First-principles data

NaLuTe<sub>2</sub> (space group R-3m, no. 166), gap: HSE06, wavelength: 589, thickness: 500; r2SCAN with independent particles and HSE06's gap, where absorption reaches 1 per μm (remark: by direct transitions alone, 1.30 eV above the indirect gap); optical absorption edge taken at α = 1 μm⁻¹ 3.25 eV
rock-salt BaS (space group Fm-3m, no. 225), gap: HSE06, wavelength: 589, thickness: 500; r2SCAN with independent particles and HSE06's gap, where absorption reaches 1 per μm (remark: by direct transitions alone, 0.14 eV above the indirect gap); optical absorption edge taken at α = 1 μm⁻¹ 3.28 eV
Na<sub>3</sub>Al<sub>2</sub>(PO<sub>4</sub>)<sub>3</sub> (space group C2/c, no. 15), gap: G0W0, wavelength: 193, thickness: 500; r2SCAN with independent particles and G0W0's gap, where absorption reaches 1 per μm (remark: 1.38 eV above the gap); optical absorption edge taken at α = 1 μm⁻¹ 10.33 eV
Al<sub>3</sub>BC<sub>3</sub> (space group P6<sub>3</sub>/mmc, no. 194), gap: HSE06, wavelength: 589, thickness: 500; r2SCAN with independent particles and HSE06's gap, where absorption reaches 1 per μm (remark: by direct transitions alone, 1.30 eV above the indirect gap); optical absorption edge taken at α = 1 μm⁻¹ 3.92 eV
anhydrous cadmium sulfate (space group #63), gap: HSE06, wavelength: 589, thickness: 500; r2SCAN with independent particles and HSE06's gap, where absorption reaches 1 per μm (remark: by direct transitions alone, 1.32 eV above the indirect gap); optical absorption edge taken at α = 1 μm⁻¹ 6.59 eV
CsAlSiO<sub>4</sub> (space group P31c, no. 159), gap: HSE06, wavelength: 589, thickness: 500; r2SCAN with independent particles and HSE06's gap, where absorption reaches 1 per μm; optical absorption edge taken at α = 1 μm⁻¹ 7.99 eV
KZnP (space group P-6m2, no. 187), gap: HSE06, wavelength: 589, thickness: 500; r2SCAN with independent particles and HSE06's gap, where absorption reaches 1 per μm (remark: by direct transitions alone, 0.14 eV above the indirect gap); optical absorption edge taken at α = 1 μm⁻¹ 1.71 eV